Computed values

Task: estimate the DFT-r2SCAN result for the (103) tetragonal AgHg2GaSe4 surface in I-4.
Answer: surface energy 0.29 J/m²

Q: What does DFT-HSE06 give for cuspidine-type Pr4Ga2O9 (remark: 4f levels left out)?
A: The calculated band gap is 5.15 eV.

Task: estimate the DFT-r2SCAN result for trigonal YSiBO5 in P3_121.
Answer: shear modulus 54 GPa and Young's modulus 146 GPa

Q: What does DFT-r2SCAN give for the (10-11) hexagonal NbN surface in P-62m?
A: The work function is 3.91 eV.
Measurements on NbN (phase not stated) find a work function of 3.92 eV.

Q: What does r2SCAN+rVV10 give for tetragonal SrPbTe2 in P4/mmm?
A: The magnetic moment is 0.00 μB per atom.

Q: What does DFT-r2SCAN give for CoPd2 in Immm?
A: The magnetic moment is 0.91 μB per atom.

Task: estimate the DFT-r2SCAN result for the (113) orthorhombic Ca2NiSi3 surface in Fddd (NSP calculation).
Answer: work function 3.35 eV

Q: What does DFT-HSE06 give for orthorhombic CsAgHfS3 in Cmcm?
A: The calculated band gap is 1.86 eV.